ZnTi2N [P63/mmc, hexagonal], point defect Va_N (q = 0); DFT (r2SCAN); net moment change per monovacancy (ΔM_vac): 0.00 Bohr magnetons
In2Zn2O5 [R3m, rhombohedral], point defect Va_Zn (q = 0); DFT (r2SCAN); net moment change per monovacancy (ΔM_vac): 0.00 Bohr magnetons
HgV4O10 [C2/m], neutral O vacancy; DFT (r2SCAN); net moment change per monovacancy (ΔM_vac): 2 Bohr magnetons
Co2Fe [P4/mmm, tetragonal], point defect Va_Co (q = 0); DFT (r2SCAN); net moment change per monovacancy (ΔM_vac): -2.02 Bohr magnetons
Ba2AgCd [Amm2], neutral Ba vacancy; DFT (r2SCAN); net moment change per monovacancy (ΔM_vac): 0.27 Bohr magnetons
Sn2ZrO6 [P-31m, trigonal], point defect Va_O (q = 0); DFT (r2SCAN); net moment change per monovacancy (ΔM_vac): 0.00 Bohr magnetons
Zn3Cd2S5 [C2, monoclinic], point defect Va_Cd (q = 0); r²SCAN+rVV10; net moment change per monovacancy (ΔM_vac): 0.00 Bohr magnetons
ZnMgSe2 [P-4m2, tetragonal], point defect Va_Zn (q = 0); r²SCAN+rVV10; net moment change per monovacancy (ΔM_vac): 2 Bohr magnetons
GaAgTe2 [I-42d, tetragonal], point defect Va_Ag (q = 0); r²SCAN+rVV10; net moment change per monovacancy (ΔM_vac): 0.00 Bohr magnetons
Ti8N5 [R-3m, rhombohedral], point defect Va_N (q = 0); DFT (r2SCAN); net moment change per monovacancy (ΔM_vac): 0.00 Bohr magnetons
InSiS3 [P-31m], neutral S vacancy; DFT (r2SCAN); net moment change per monovacancy (ΔM_vac): 0.00 Bohr magnetons
AgMg2GaTe4 [I-42m], neutral Mg vacancy; r²SCAN+rVV10; net moment change per monovacancy (ΔM_vac): 0.00 Bohr magnetons
ScY5N6 [C2/m, monoclinic], point defect Va_N (q = 0); DFT (r2SCAN); net moment change per monovacancy (ΔM_vac): 0.00 Bohr magnetons
Cu2KS3 [P21/c, monoclinic], point defect Va_Cu (q = 0); DFT (r2SCAN); net moment change per monovacancy (ΔM_vac): 0.00 Bohr magnetons
Fe5Ir3 [Cmmm], neutral Ir vacancy; DFT (r2SCAN); net moment change per monovacancy (ΔM_vac): -1.41 Bohr magnetons
Nb3Ge2 [P4/mbm, tetragonal], point defect Va_Nb (q = 0); DFT (r2SCAN); net moment change per monovacancy (ΔM_vac): 0.00 Bohr magnetons
InAgSeS [I212121, orthorhombic], point defect Va_Ag (q = 0); r²SCAN+rVV10; net moment change per monovacancy (ΔM_vac): 0.00 Bohr magnetons
VTiN [P4/nmm, tetragonal], point defect Va_N (q = 0); DFT (r2SCAN); net moment change per monovacancy (ΔM_vac): 0.00 Bohr magnetons
Hf15CaO31 [P1, triclinic], point defect Va_O (q = 0); DFT (r2SCAN); net moment change per monovacancy (ΔM_vac): 0.00 Bohr magnetons
CdMg3Se4 [P-43m, cubic], point defect Va_Cd (q = 0); r²SCAN+rVV10; net moment change per monovacancy (ΔM_vac): 2 Bohr magnetons
Cd4GeSe6 [Cc, monoclinic], point defect Va_Se (q = 0); r²SCAN+rVV10; net moment change per monovacancy (ΔM_vac): 0.00 Bohr magnetons
Ge5As2Te8 [P-3m1, trigonal], point defect Va_Te (q = 0); r²SCAN+rVV10; net moment change per monovacancy (ΔM_vac): 0.00 Bohr magnetons
Ti2Gd2O7 [Fd-3m, cubic], point defect Va_O (q = 0); DFT (r2SCAN); net moment change per monovacancy (ΔM_vac): 1.99 Bohr magnetons
defect chalcopyrite Al2CdSe4 [I-4, tetragonal], point defect Va_Cd (q = 0); r²SCAN+rVV10; net moment change per monovacancy (ΔM_vac): 2 Bohr magnetons